According to LDA, Cd₃S₂Se (I4̄m2) has a bulk modulus B of 61 GPa.
According to MACE-MPA-0 (machine-learned potential), LaYCr2O6 (R3) has a bulk modulus B of 164 GPa.